Calculated properties

CdNi(TeO3)2 (P1) by r²SCAN+U → maximum spin moment within an atomic sphere 1.71 Bohr magnetons
Al3 B1 Ta5 (P6_3/mcm) by r²SCAN → shortest Ta–B distance 2.31 Å, nearest-neighbour spacing d(Ta–Ta) 2.65 Å, shortest Ta–Al distance 2.72 Å
Fe1 La4 Mg1 (F-43m) by r²SCAN → Bader partial charge averaged over La sites 0.56 e, Bader partial charge averaged over Mg sites -0.62 e, Bader partial charge averaged over Fe sites -1.55 e
TmNiO3 (thulium nickelate) (P2_1/c) by r²SCAN+U → m_e* (DOS) 3.3 m₀, effective density of states in the conduction band at 300 K 1.5e+20 cm^-3, E(next same-spin CB) − E(lowest CB) 0.00 eV, energy offset to the CBM of the other spin channel 1.28 eV, valence-band hole effective mass 0.78 m₀, m_dh* 0.97 m₀
Br3 Ir1 Te6 (R-3c) by HSE → calculated VBM–CBM gap 1.67 eV
RaLa2MnS5 (I4/mcm) by r²SCAN+rVV10 → m_e* (DOS) 0.61 m₀, effective density of states in the conduction band at 300 K 1.2e+19 cm^-3, E(next same-spin CB) − E(lowest CB) 0.35 eV, valence-band hole effective mass 2.4 m₀, m_dh* 5.9 m₀, effective density of states in the valence band at 300 K 3.6e+20 cm^-3
Ir2 K1 O6 (P-31m) by r²SCAN → Ir-site μ_spin magnitude (incl. SOC) 0.17 Bohr magnetons
Co1 Fe1 Ga2 (P4/mmm) by r²SCAN (remark: With all its spins parallel, the crystal lies 1.4 meV per spin above this order in r2SCAN, which is far less than in the model. So its spins don't follow the model, and none of these values can be relied on) → avg. spin mag. moment per Fe (own + induced) 2.23 Bohr magnetons, avg. spin mag. moment per Co (own + induced) 0.72 Bohr magnetons